Ag4Mg14InSbTe20 (space group I-4) by r2SCAN+rVV10 -> G 12 GPa, E 33 GPa
Ca2(Se2O5)(SeO3) (space group P-1) by r²SCAN -> G 23 GPa, E 59 GPa
Ca2As (space group I4/mmm, no. 139) by r2SCAN+rVV10 -> G 35 GPa, E 83 GPa
CsCuHfSe2S (space group Cmcm, no. 63) by r²SCAN -> G 26 GPa, E 64 GPa
NiAg27Al4 (space group Pm-3m, no. 221) by r²SCAN -> G 30 GPa, E 83 GPa
Ru3Be (space group P63/mmc, no. 194) by r²SCAN -> G 69 GPa, E 190 GPa
Ra2LaSbO6 (space group Fm-3m, no. 225) by r²SCAN -> G 63 GPa, E 162 GPa
Sc3Hf2TiC4 (space group P3m1, no. 156) by r²SCAN -> G 97 GPa, E 234 GPa